Calculated properties

## AgAl6 (I4/mmm)
HSE06 results
calculated band gap: 0.00 eV

## Rb2UO4 (I4/mmm, tetragonal), neutral rubidium self-interstitial, 35 atoms per supercell, pure elements as reference
TM results
remark: doubtful: it includes the strain energy of another functional's geometry
ΔEf: 0.45 eV